Simulation summary

We ran rev-vdW-DF2 on ZrTiTe4 (P2/m) and found that its density is 6.38 g/cm³, its energy above competing phases is 12 meV/atom and its states at Fermi level is 0.42 per eV per atom.
We ran r2SCAN on Ag5AuCd4 (P-1) and found that its density is 10.69 g/cm³, its energy above competing phases is 12 meV/atom, its cohesive energy is 2.29 eV/atom and its states at Fermi level is 0.27 per eV per atom.
We ran r2SCAN+U on Ba3MnTa2O9 (P-3m1) and found that its density is 7.66 g/cm³ and its energy above competing phases is -69 meV/atom. Measurements on it find a density of 7.709 g/cm³ (hexagonal perovskite, ceramic, X-ray density).
When samarium phosphate (P6_222) is calculated with r2SCAN+rVV10, the density is 4.57 g/cm³ and the energy above competing phases is 56 meV/atom.
When Y3CBi (Cmmm) is calculated with rev-vdW-DF2, the density is 6.77 g/cm³, the energy above competing phases is -14 meV/atom and the states at Fermi level is 0.52 per eV per atom.
We ran r2SCAN+rVV10 on scandium selenite (P6_3/m) and found that its density is 3.68 g/cm³, its energy above competing phases is -16 meV/atom and its cohesive energy is 4.99 eV/atom.
When K2TlGdI6 (C2) is calculated with r2SCAN+rVV10, the density is 4.35 g/cm³, the energy above competing phases is 43 meV/atom and the cohesive energy is 3.16 eV/atom.
We ran r2SCAN on BaRuO4 (P2_1/c) and found that its density is 4.85 g/cm³, its energy above competing phases is 2 meV/atom and its cohesive energy is 5.09 eV/atom.
We ran r2SCAN on Na2Pd4Ga3 (Cmce) and found that its density is 7.37 g/cm³, its energy above competing phases is 21 meV/atom, its cohesive energy is 3.52 eV/atom and its states at Fermi level is 0.27 per eV per atom.
When Te2Se3Br (P-1) is calculated with r2SCAN+rVV10, the density is 5.00 g/cm³, the energy above competing phases is 40 meV/atom and the cohesive energy is 2.49 eV/atom.
We ran r2SCAN on CuHg2InS4 (Pmn2_1) and found that its density is 6.24 g/cm³, its energy above competing phases is 15 meV/atom and its cohesive energy is 2.80 eV/atom.
When MgMnO4 (Cmcm) is calculated with r2SCAN, the density is 3.33 g/cm³, the energy above competing phases is 152 meV/atom, the cohesive energy is 4.62 eV/atom and the states at Fermi level is 0.50 per eV per atom.